[optB88-vdW//rev-vdW-DF2] delta-Ni2Al3 (P-3m1): ΔHf(298 K), harmonic approximation = -0.644 eV per atom
[r2SCAN+rVV10//rev-vdW-DF2] surface reaction CO(ads) → C(ads) + O(ads) on Ru(0001) with 11.8 preadsorbed O atoms per nm², in-plane cell area 1.02 nm² (remark: not checked against measurements): energy change of the surface reaction, each species adsorbed on its own = 2.29 eV
[r2SCAN+rVV10] native oxide of tungsten, modeled as amorphous WO3 with 4.1 OH per nm², reaction [C2H3O2]* + Ru(tmm)(CO)3 → [C2H3O2]Ru(tmm)(CO)2* + CO (Ru(tmm)(CO)3 = tricarbonyl(trimethylenemethane)ruthenium) at a full inhibitor layer of acetic acid (bound by AcOH + OH* → C2H3O2* + H2O; 3.4 per nm²), less one molecule per cell,, A = 1.46 nm² per cell (remark: not checked against measurements; one patch of a glass that a learned potential made): energy of the adsorbed products relative to the separated reactants = 0.72 eV, reaction energy between isolated reactants and isolated products = 1.00 eV
[LDA + Kubo-Greenwood on PBEsol geometries] tungsten disilicide (No. 139), randomly distributed substitutional W on Si sites, 3.2 defects per 100 lattice sites, i.e. 5% of the Si sublattice, static lattice, directionally averaged (remark: not checked against measurements; the host has few or slow carriers, so it may be off severalfold; spin-orbit coupling, which is left out, would probably raise it): residual electrical resistivity = 272 micro-ohm cm, concentration-normalised residual resistivity of the defects = 86 μΩ cm per % of sites
[r2SCAN (VASP)] gallium arsenide (No. 216), Fe substituting for Ga at the (111) coherent twin boundary, rotational twin, charge state 0: net atomic charge of Fe from Bader analysis, site nearest the fault plane = 0.8 e, minimum Fe–As separation for the site nearest the fault plane = 2.428 angstrom, off-site shift Δr(Fe) at the site closest to the fault = 0.01 angstrom, QTAIM charge of Fe at a site remote from the fault = 0.8 e, d_min(Fe–As) far from the fault = 2.427 angstrom, off-center displacement of Fe far from the fault = 0.00 angstrom
[ωB97M-V/SMD//B3LYP-D4] second intermediate in the aqueous cleavage of the Ti-O bond of Ti(OH)3-OSi(OH)3 (a cluster model of a silicate of Ti) by HF with H3O⁺, 3 further explicit waters, etchant at 1 mol/L, its parts already together, a path on which the metal first binds the new group; at this point: with the bond whole and a new group other than water on the metal: bond order (Wiberg) of the Ti–O linkage to the departing fragment = 0.37, intrinsic atomic orbital partial charge on the central titanium atom = 1.50 e, IAO charge q(O) of the leaving atom = -0.87 e, Wiberg bond index of the newly formed Ti–F bond = 0.72
[scalar-relativistic MP2] isolated Nb⁰–Tc⁰ atom pair, zero of energy at infinitely separated atoms, lowest electronic state obtained (remark: not checked against measurements): energy relative to the separated atoms at R = 0.45 Å = 3561.4 eV, energy relative to the separated atoms at R = 0.5 Å = 2561.6 eV, energy relative to the separated atoms at R = 0.6 Å = 1440.4 eV, energy relative to the separated atoms at R = 0.7 Å = 859.5 eV, energy relative to the separated atoms at R = 0.8 Å = 513.7 eV, energy relative to the separated atoms at R = 0.9 Å = 300.5 eV
[ωB97M-V//ωB97X-D3(BJ)] gaseous Ir(Me-amd)(C2H4), name: (N,N'-dimethylacetamidinato)(ethylene)iridium (remark: not checked against measurements): ionization energy without geometry relaxation = 6.41 eV, IE_ad = 6.21 eV, adiabatic electron affinity = 0.97 eV, E(neutral) − E(anion) at the anion's equilibrium geometry = 1.52 eV
[r2SCAN+rVV10] a-Al2O3 slab with 7.2 surface OH per nm², tricarbonyl(cycloheptatriene)molybdenum adsorbed, A = 1.11 nm² per cell (remark: not checked against measurements; one patch of a glass that a learned potential made; the slab has a lower form): E_ads of the molecule (negative = bound) = -1.17 eV
[DFT (PBEsol)] wurtzite AlN with Zn on 16.7% of the cation sites and Ti on 16.7% of the cation sites, (0001) film at +3% biaxial strain, one quasi-random Al32Zn8Ti8N48 cell, single domain (remark: the same calculation in r2SCAN+rVV10 missed its lab check): piezoelectric strain coefficient d33,f of a clamped thin film, normal to the film plane = 15.27 pm/V
[r2SCAN+rVV10] one tantalum atom on an unsupported 1H-WS2 monolayer with two neighbouring columns of sulfur removed, as adsorbed (remark: this method missed its lab check): normal distance to the central plane of the 2D layer = 1.68 angstrom
[DFT (PBEsol)] polar o-Hf0.5Zr0.5O2 with 3.12% of the cations replaced by Cd and 1.56% of the O sites left vacant as compensation, stress-free, one SQS (Zr16Hf15CdO63), homogeneous switching, polar layers become spacers and spacers become polar (remark: not checked against measurements): E_reversed − E_initial (dopants fixed in place) = 15.2 meV per formula unit, Psp (half the switching charge along c) = 51.0 μC/cm2
[r2SCAN+rVV10] native-oxide model for ruthenium consisting of a disordered RuO2 layer on Ru(0001) with 3.8 OH per square nanometre, tricarbonyl(trimethylenemethane)ruthenium adsorbed, A = 1.57 nm² per cell (remark: includes a change of the surface's moments; one patch of a glass that a learned potential made; the adsorbed molecule has a nearly broken bond): nearest-neighbour distance from the molecule's C to surface Ru = 1.89 angstrom, nearest-neighbour distance from the molecule's Ru to surface O = 1.97 angstrom, max. Δd/d0 of the molecule's Ru-C bonds on adsorption = 44 %, q_Bader of the adsorbed molecule = 0.23 e
[PBEsol on r2SCAN+rVV10 geometries] unsupported (-111) nanosheet comprising 6 cationic layers of m-HfO2 (P21/c), adsorbate-free, 2 Dy substituted for Hf and 1 O removed per 44 Å² cell, Dy one cation layer below the outermost (remark: the same calculation in r2SCAN+rVV10 missed its lab check): segregation energy from the film's middle (negative if favorable) = -0.316 eV per Dy
[HSE06 hybrid DFT] stack of SiO2 on Si0.75Ge0.25(110) strained to Si, interface (2) (remark: one small model of the interface; this method missed its lab check): valence-band offset between Si0.75Ge0.25 and amorphous SiO2, positive when the Si0.75Ge0.25 VBM is higher = 3.87 eV, ΔEC = EC(a-SiO2) − EC(Si0.75Ge0.25) = 2.71 eV
[PBE0-D3(BJ)//ωB97X-D3(BJ)] gaseous Mo(MeCp)(CO)(NO): singlet–triplet gap (ET − ES) = 20.4 kJ/mol
[DLPNO-CCSD(T)/CBS//B3LYP-D4 plus ωB97M-V/SMD solvation] formation of Si(OH)2(CH2SiH3)(OP(O)(OH)2) and SiH3(NH2) from H3PO4 and Si(OH)2(NHSiH3)(CH2SiH3) in water, un-ionized molecules at 1 M in pure water, without explicit solvation (remark: checked against only a few measurements): ΔrG(25 °C) = -37.3 kJ/mol
[ωB97M-V//PBE0-D3(BJ)] gas-phase reaction ZrCp2(NEtMe)2 → ZrCp2(NEtMe) + NEtMe (remark: not checked against measurements): bond dissociation enthalpy (BDE) at 298 K = 289.3 kJ/mol, ΔG (298 K, 1 bar) = 222 kJ/mol, ΔG (500 K, 1 bar) = 177 kJ/mol, ΔG (700 K, 1 bar) = 133 kJ/mol
[DFT (PBEsol)] Mo (Im-3m), Ga on Mo's site at the 1/2⟨111⟩ screw dislocation, Burgers vector 1/2⟨111⟩, line along ⟨111⟩, one defect per 8.1 Å of line: Ga nearest-neighbour distance in bulk = 2.74 angstrom, Löwdin charge of Ga in the bulk = -0.84 e
[r2SCAN+rVV10] (11-20) 180° domain wall in wurtzite CdS, inversion domain boundary running along the armchair direction (remark: this method missed its lab check): domain-wall expansion (wall-normal) = 12 pm
[HSE06 hybrid DFT] V_O near the SiO2/4H-SiC(1-100) interface, within a-SiO2, 3.2 Å beyond interface 2, first shell of 2 Si (remark: one site in one model; not converged with the cell's size; this method missed its lab check; includes rebonding): total mass-weighted displacement, +2/0 = 11.1 amu^½ Å
[HISS] O_i defect in amorphous In-Ga-Zn oxide, cation ratio In:Ga:Zn = 3:1:1, at a site where it rests at charge 0 as a peroxide ion, with O bonded to Ga at 1.95 Å, Zn at 2.14 Å, In at 2.30 Å, and O bonded to Zn at 2.09 Å, In at 2.26 Å, In at 2.43 Å, Fermi level at the conduction band minimum, against ½O2 (remark: a learned potential made the glass; not checked against measurements, and a related check on crystals missed; one site in one model): E^f (q = 0) = 1.00 eV
[harmonic transition-state theory on rev-vdW-DF2] the reaction Ti(CH3)(NH2)Cl3* → Ti(NH2)Cl3* + CH3* on N/Ti-terminated TiN(100) (remark: this method missed its lab check on barriers): lg(k_fwd/s⁻¹) at 200 °C = 1.0, lg(k_fwd/s⁻¹) at 300 °C = 2.9, lg(k_fwd/s⁻¹) at 400 °C = 4.2, log10 of the site-normalized backward rate constant in s⁻¹ at unit coverages, 300 °C = -1.3
[r2SCAN+rVV10] GaN (wurtzite), Sc content 16.7% of cation sites, no applied stress, one SQS realization with cell contents Ga40Sc8N48: mean BEC of Ga perpendicular to c = 2.67 e, average Born effective charge of Ga along the c axis = 2.78 e, mean BEC of Sc perpendicular to c = 3.01 e, average Born effective charge of Sc along the c axis = 3.28 e, mean BEC of N perpendicular to c = -2.72 e, average Born effective charge of N along the c axis = -2.86 e
[transition-state theory on HSE06-D3(BJ)//r2SCAN+rVV10] a-HfO2 slab with 6.7 surface OH per nm², reaction Hf(NMe2)4 → HfC8H24N4(H)* (in which the surface's O-H bond parts, with what it took from the surface in brackets; Hf(NMe2)4 = tetrakis(dimethylamido)hafnium) at a full inhibitor layer of trichloro(propyl)silane (bound by Si(nPr)Cl3 + H* → SiC3H7Cl2* + HCl; 2.5 per nm²), less one molecule per cell,, 1.19 nm² surface unit cell, gas-phase pressure of 10 Pa (remark: not checked against measurements; one patch of a glass that a learned potential made; with estimated vibrations): log10 of the forward rate constant from the adsorbed state (s⁻¹) at 250 °C = 10.0
[r2SCAN+rVV10] ScF3(100) at its sixfold site, reaction Sc(CH3)2* + F* + CH4(g) → Sc(CH3)3* + HF(g) at a top Sc atom (originally bonded to 6 F), 1.62 nm² cell (remark: not checked against measurements): ligand uptake energy (negative = exothermic) = 3.06 eV
[DD-PBE0] N occupying the oxygen site in amorphous 4:2:3 In-Ga-Zn oxide, original O-site coordination: Ga, Zn and In at 1.83, 2.03 and 2.18 Å, respectively (remark: a learned potential made the glass; not checked against measurements, and a related check on crystals missed; a single hole may be bound too weakly; one site in one model): (+/0) CTL below the CBM = 1.04 eV, (0/−) CTL below the CBM = 0.68 eV, (+/0) CTL above the VBM = 1.95 eV, (0/−) CTL above the VBM = 2.32 eV
[r2SCAN+rVV10//rev-vdW-DF2] the reaction AlBrCl* → AlBr* + Cl* on Al-terminated Al3Ti(110) (remark: this method puts whole depositions too far uphill): energy change of the surface reaction, each species adsorbed on its own = 0.37 eV
[scalar-relativistic r2SCAN] an isolated pair of neutral K and V atoms, lowest electronic state found, classical scattering by the repulsive part of the potential, K striking V at rest, by laboratory energy (remark: not checked against measurements): nuclear stopping cross section at 177 eV = 290 eV Å², nuclear stopping cross section at 530 eV = 498 eV Å², nuclear stopping cross section at 1768 eV = 830 eV Å², nuclear stopping cross section at 5303 eV = 1150 eV Å²
[r2SCAN+rVV10] initially bare Si(100), with buckled dimers (p(2×2)), after adsorbing 6.8 HCl per nm², reaction HCl(g) → HCl(surface, split or whole), 1.18 nm² cell (remark: this method missed its lab check on metals; a rebuilt layer, which a real surface needn't reach): avg. reaction energy, zero to current coverage = -1.91 eV, average ΔE of reaction over the coverage range from 5.1 per nm² to the present coverage = -0.77 eV
[RPBE on r2SCAN+rVV10 geometries] shorted metal-ferroelectric-metal structure of Pca2_1 Hf0.5Zr0.5O2(111) with Ru(0001) as top and bottom electrodes, 6 cation planes thick, ordered alloy, hcp Ru strained to fit the film, abrupt single-domain model, polarization counted from cubic fluorite, with Nb in place of all the outermost cations and 1/2 O added for each outermost cation at its top interface, polarized toward the top interface (remark: not checked against measurements; the film became distorted at an interface): change in conduction band offset at the top electrode relative to the stoichiometric interface = -0.21 eV
[PBE0-D3(BJ)//ωB97X-D3(BJ)] gas-phase dissociative ionization e⁻ + MoCp2H → MoCpH + Cp⁺ + 2 e⁻ (remark: not checked against measurements; a ground state's spin is unsure): Eth (thermochemical, 0 K) = 13.14 eV